First-principles data

clean TiN(100), tricarbonyl(trimethylenemethane)ruthenium adsorbed on a full inhibitor layer of octylphosphonic acid (bound by OctPO3H2 → PC8H18O3* + ½ H2; 5.0 per nm²), less one molecule per cell,, 1.78 nm² supercell, gas pressure 10 Pa by transition-state theory on optB88-vdW//r2SCAN+rVV10 (remark: not checked against measurements; its electronic state is in doubt; with estimated vibrations) -> log10(θ) at adsorption-desorption equilibrium for the intact molecule, 250 °C, reactions ignored -8.0
clean Cu(111), reaction Si(OH)(OtBu)3 → C12H27O4Si* + H* (by C-H scission; Si(OH)(OtBu)3 = tris(tert-butoxy)(hydroxy)silane), 1.48 nm² supercell, gas pressure 10 Pa by transition-state theory on r2SCAN+rVV10 (remark: this method missed its lab check on sticking probabilities; with estimated vibrations) -> log10 of the attempt frequency for reaction from the adsorbed state in s⁻¹ at 250 °C 12.7, log10[k(250 °C)/s⁻¹] for the adsorbed precursor state reacting 0.6
OH-terminated amorphous HfO2 (6.7 OH nm⁻²), reaction [C4H9S]* + Y(MeCp)3 → MeCp* + [C4H9S]Y(MeCp)2 (Y(MeCp)3 = tris(methylcyclopentadienyl)yttrium) at a full inhibitor layer of butanethiol (bound by BuSH + OH* → C4H9S* + H2O; 3.3 per nm²), slab cell with a surface area of 1.19 nm² by r2SCAN+rVV10 (remark: not checked against measurements; in the adsorbed product the ligand only bridges to the surface; one patch of a glass that a learned potential made) -> adsorbed-product state energy with respect to the isolated reactants -0.36 eV
bare Ru(0001), reaction Ru(tmm)(CO)3 → C7H5O3Ru* + H* (by C-H scission; Ru(tmm)(CO)3 = tricarbonyl(trimethylenemethane)ruthenium) at a full inhibitor layer of 1-octanethiol (bound by OctSH → C8H17S* + ½ H2; 5.7 per nm²), 1.57 nm² cell, gas at 10 Pa by transition-state theory on optB88-vdW//r2SCAN+rVV10 (remark: not checked against measurements; from a constrained structure, not a true saddle; the inhibitors move aside, over an unknown barrier; with estimated vibrations) -> log10[k(250 °C)/s⁻¹] for the adsorbed precursor state reacting -41.2
OH-terminated amorphous SiO2 (4.1 OH nm⁻²), reaction [C7H5O2]* + MoO2Cl2 → Cl* + [C7H5O2]MoO2Cl at a full inhibitor layer of benzoic acid (bound by PhCOOH + OH* → C7H5O2* + H2O; 3.4 per nm²), 1.45 nm² supercell, gas pressure 10 Pa by transition-state theory on rev-vdW-DF2//r2SCAN+rVV10 (remark: not checked against measurements; a higher saddle may lie on the way; from a constrained structure, not a true saddle; one patch of a glass that a learned potential made; the slab has a lower form; with estimated vibrations) -> Arrhenius parameter E_a for the rate constant from the adsorbed state at 400 °C 1.57 eV
wurtzite CoO(0001) with 5.7 bridging OH per nm² (a model of cobalt's native oxide), carrying the product of MoOF4 → MoOF3* + F*, reaction MoOF3* + H2 → MoHOF2* + HF, 1.40 nm² supercell, gas pressure 10 Pa by transition-state theory on rev-vdW-DF2//r2SCAN+rVV10 (remark: not checked against measurements; a lower path may exist; a spin crossing wasn't calculated; its electronic state is in doubt; the precursor's own reaction is doubtful; the products lie above the transition state; the saddle covers only part of the step; this method nearly closes the oxide's gap) -> log10 of net reaction events per site per second at 150 °C, disregarding competing reactions -12.9, log10 of net reaction events per site per second at 250 °C, disregarding competing reactions -9.4, log10 of net reaction events per site per second at 350 °C, disregarding competing reactions -7.2, log10 of net reaction events per site per second at 450 °C, disregarding competing reactions -5.7
clean W(110), reaction Ru(acac)3 → Ru(acac)2* + acac* (Ru(acac)3 = tris(acetylacetonato)ruthenium), slab cell with a surface area of 1.48 nm² by rev-vdW-DF2//r2SCAN+rVV10 (remark: not checked against measurements; a structure isn't fully relaxed) -> adsorbed-product state energy with respect to the isolated reactants -6.59 eV
amorphous Al2O3 with 7.2 OH per nm², H2O adsorbed on a full inhibitor layer of butylphosphonic acid (bound by BuPO3H2 + OH* → PC4H10O3* + H2O; 5.4 per nm²), 1.11 nm² cell by rev-vdW-DF2//r2SCAN+rVV10 (remark: r2SCAN+rVV10 missed its lab check on layers' densities and losses; one patch of a glass that a learned potential made; the reference surface relaxed to a lower form; the slab has a lower form) -> energy change on adsorption of the intact molecule (negative if bound) -0.30 eV
amorphous MoO3 with 4.1 × 10¹⁴ OH/cm² (model of Mo native oxide), reaction O-H* + Ru(tmm)(CO)3 → O-Ru(CO)3(tmm·H)* (Ru(tmm)(CO)3 = tricarbonyl(trimethylenemethane)ruthenium) at a full inhibitor layer of ethanol (bound by EtOH + OH* → C2H5O* + H2O; 3.4 per nm²), less one molecule per cell,, 1.46 nm² supercell, gas pressure 10 Pa by transition-state theory on HSE06-D3(BJ)//r2SCAN+rVV10 (remark: not checked against measurements; a higher saddle may lie on the way; a structure isn't fully relaxed; from a constrained structure, not a true saddle; one patch of a glass that a learned potential made; with estimated vibrations) -> Arrhenius parameter E_a for the rate constant from the adsorbed state at 250 °C 0.98 eV, log10[k(250 °C)/s⁻¹] for the adsorbed precursor state reacting 3.7, log10 of the rate constant of the reverse reaction in s⁻¹ at 250 °C 1.5, log10(forward TOF / s⁻¹) at 250 °C, without the back reaction -3.2
amorphous Ta2O5 with 4.7 OH per nm², reaction Ru(cymene)(chd) → Ru(cymene)* + chd (Ru(cymene)(chd) = (1,3-cyclohexadiene)(p-cymene)ruthenium), 1.27 nm² cell, gas at 10 Pa by transition-state theory on HSE06-D3(BJ)//r2SCAN+rVV10 (remark: r2SCAN+rVV10 missed its lab check on sticking probabilities; a lower path may exist; its electronic state is in doubt; one patch of a glass that a learned potential made; the slab has a lower form; with estimated vibrations) -> log10[k(250 °C)/s⁻¹] for the adsorbed precursor state reacting -14.8
a-Si3N4 with 4.3 NH2/nm² and 4.3 NH/nm², tetrakis(dimethylamido)hafnium adsorbed on a full inhibitor layer of phenol (bound by phenol → C6H5O* + H*; 1.7 per nm²), less one molecule per cell,, slab cell with a surface area of 1.16 nm² by transition-state theory on optB88-vdW//r2SCAN+rVV10 (remark: not checked against measurements; one patch of a glass that a learned potential made; the slab has a lower form; with estimated vibrations) -> Arrhenius activation energy E_a,des for desorption of the intact molecule, T = 250 °C 1.31 eV, log10[k_des,mol (s⁻¹)] at 150 °C 7.4, log10[k_des,mol (s⁻¹)] at 250 °C 10.4, log10[k_des,mol (s⁻¹)] at 350 °C 12.4
clean Mo(110), reaction AlCl3 → AlCl* + Cl* + Cl* at a full inhibitor layer of (dimethylamino)trimethylsilane (bound by SiMe3(NMe2) → SiC5H14N* + ½ H2; 2.0 per nm²), slab cell with a surface area of 1.54 nm² by r2SCAN+rVV10 (remark: not checked against measurements; a higher saddle may lie on the way; the inhibitors move aside, over an unknown barrier) -> apparent barrier (transition state vs. separated reactants) -2.25 eV, ΔE‡ (from the adsorbed state) 0.04 eV